Simulation summary

| Crystal | Symmetry | Functional | Result |
|---|---|---|---|
| rhombohedral Pd3SbO8 | R-3m | r²SCAN | dNN(Pd–O) 2.00 Å; dNN(Sb–O) 2.02 Å |
| monoclinic Np2ErBa3O9 | Cm | r²SCAN | dNN(Np–O) 2.05 Å; dNN(Er–O) 2.19 Å; dNN(Ba–O) 2.75 Å |
| triclinic C22H14Br2O2 | P-1 | r2SCAN+rVV10 | dNN(C–H) 1.08 Å; dNN(C–O) 1.22 Å; C–C nearest-neighbor distance 1.33 Å; dNN(C–Br) 1.91 Å |
| triclinic C9H7N3OS | P-1 | r2SCAN+rVV10 | dNN(H–N) 1.02 Å; dNN(C–H) 1.08 Å; dNN(C–O) 1.23 Å; dNN(C–N) 1.31 Å; C–C nearest-neighbor distance 1.35 Å; dNN(C–S) 1.74 Å |
| tetragonal SnLaCa | I4/mmm | r²SCAN | dNN(La–Sn) 3.31 Å; dNN(Ca–Sn) 3.38 Å |
| hexagonal ScKO2 | P6_3/mmc | r²SCAN | dNN(Sc–O) 2.15 Å; dNN(K–O) 2.70 Å |
| tetragonal Cu4Pd8Y | I4/mmm | r²SCAN | Cu–Cu nearest-neighbor distance 2.48 Å; dNN(Pd–Cu) 2.55 Å; dNN(Y–Pd) 3.06 Å |
| cubic Rh3NdC | Pm-3m | r²SCAN | dNN(Rh–C) 2.10 Å; dNN(Nd–Rh) 2.97 Å |